Simulation summary

formula	space group	system	functional	result
Si4Ge3C	P-43m	-1.5% [111] uniaxial strain, lateral dimensions fixed	MS2	total DOS at the Fermi energy 0.028 states/eV per atom
half-Heusler NiYSb	-	-	r2SCAN	calculated minimum vertical band gap 1.389 eV
SnGeSSe3	P3m1	uniaxial strain ε = +2% along [1-100]	PBE+D3(BJ)	calculated electronic band gap 0.00 eV
ordered Sc0.6Al0.4N	C2/m	-	MACE-MPA-0 (machine-learned potential)	compression modulus 216 GPa
SnHfSi2O8	I-4m2	(110) biaxial strain, ε = +1%	MACE-MPA-0 (machine-learned potential)	cell volume per atom 11.1 Å^3/atom
Y3TlZnP4	P-43m	+0.8% uniaxial strain along [111]	SevenNet-0 (machine-learned potential)	strain energy Es 0.064 meV atom⁻¹; uniaxial normal stress (compression negative) 0.104 GPa
Cs2SiBrI5	I4mm	-	r2SCAN	density 4.413 g/cm3; average nearest-neighbor distance 2.936 Å; a-axis length 8.141 Å; c 11.45 Å; ⟨d⟩ from the Si site to its 6 NNs 2.650 Å
Sn2AuRh	P-3m1	-	PBEsol	cell volume per atom 20.6 Å^3/atom